| formula | symmetry | case | theory | remark | E − E(Immm ordering) [meV atom⁻¹] |
|---|---|---|---|---|---|
| NaIn2Br3 | C2/c | C2 order with 56% unlike pairs | LDA | doubtful: it includes the strain energy of another functional's geometry | 3.851 |
| Sr$_2$CaMgCl$_8$ | Pmmm | - | HSEsol | doubtful: it includes the strain energy of another functional's geometry | 10.87 |
| Cd$_2$SnS$_3$ | C2/m | ordered, space group C2/m | HSE06 | doubtful: it includes the strain energy of another functional's geometry | -9.871 |
| Fe$_9$Al$_2$Ga | C2/c | - | HSEsol | doubtful: it includes the strain energy of another functional's geometry | -0.808 |
| In$_2$GaSb$_3$ | C2/c | - | PET-MAD-S 1.6 (machine-learned potential) | doubtful | -0.696 |
| Ba$_2$SrCaP$_2$O | Cmme | - | MS-PBEl | - | -6.850 |
| Cs3Au2I | C2/m | C2/m order | r2SCAN | - | -1.696 |
| MoWTl$_2$O$_8$ | Cmmm | - | PET-OMat-S (machine-learned potential) | - | -2.887 |